La₂AgP₂O(110) slab in C2/m, film 8.0 angstroms in thickness; MACE-MPA-0 (machine-learned potential); surface energy: 1.04 J m-2
NaZn₂GaO₄ in I4̄2m; PBEsol; direction-averaged hole mass mh (harmonic mean): 0.671 m_e; GH: 34.65 GPa; modulus of elasticity (Hill average): 94.38 GPa; C11: 165.6 GPa; C12: 101.5 GPa; C13: 106.4 GPa
Ba₂Se₃(010) slab in P1̄, film 4.9 angstroms in thickness; r2SCAN; electron affinity χ: 1.96 eV
Mg2VO4 in Fd-3m, Nb substituting for V, 1 in 4; PBEsol; lattice constant a: 8.390 Å; mean dopant–neighbour distance over the 4 closest atoms: 1.861 Å; relative change in volume per atom: 2.270 %